NiBr2, two-dimensional structure, parallel-stacked bilayer with Br directly above non-interfacial Br; LDA; calculated bandgap: 0.28 eV
MoSe2, sheet, two layers, turned 180°, Se over a hollow; PBE+D3(BJ); calculated bandgap: 1.17 eV
ordered In0.5Ga0.5S, two-dimensional structure, bilayer, 180° twist, S on top of S; BLYP+D3; calculated bandgap: 1.68 eV
BaSrTi2O6 (R-3m), 2 + 2 superlattice; AM05; calculated bandgap: 1.72 eV [observed: Ba0.5Sr0.5TiO3 (alloy, Pm-3m): optical gap = 3.2 eV (film, spin-coated at 8000 rpm on Si, annealed at 850 C, Tauc plot from reflectance)]
CrNF (Cmmm, orthorhombic); HSE06; calculated bandgap: 0.00 eV
MoTe2, two-dimensional structure, bilayer, one layer rotated by 180°, Te at the hollow site; r2SCAN; calculated bandgap: 1.16 eV
SnZrSrBaO6 (Pmmm, orthorhombic), (1,1) superlattice; PBE0@PBE; calculated bandgap: 5.68 eV
Co3SiGe (P3m1, trigonal), (2,2) superlattice; PBEsol; calculated bandgap: 0.00 eV
LiNbO3-type TaLiO3; GW (G0W0@PBE); calculated bandgap: 5.41 eV [observed: band gap = 4.6 eV]
Cu2InSb (Pmn21); LDA; calculated bandgap: 0.00 eV
HfSeTe, two-dimensional structure; optB88-vdW; calculated bandgap: 0.00 eV
WGe2 (I4/mmm); PBEsol; calculated bandgap: 0.00 eV
NiMnCd2O4 (P3m1, trigonal), (1,1) superlattice; HSE06 (remark: not the ground state); calculated bandgap: 0.00 eV
wurtzite InSb; r2SCANh; calculated bandgap: 0.68 eV [observed: InSb (sphalerite, F-43m): band gap = 0.17 eV (300 K, direct)]
GaS, two-dimensional structure, bilayer, one layer rotated by 180°, S at the hollow site; LDA; calculated bandgap: 1.88 eV
ZnMgSSe (Pm, monoclinic), (1,1) superlattice; HSE06@PBE; calculated bandgap: 2.85 eV